DFT results

Si₄CSn₃ (R3m, no. 160), at 2 GPa by r2SCAN => density of states within about 0.2 eV of the Fermi energy 0.145 states/eV per atom